Ir2Zn3Sn2 in P6_3/mmc | r2SCAN meta-GGA | incompressibility 141 GPa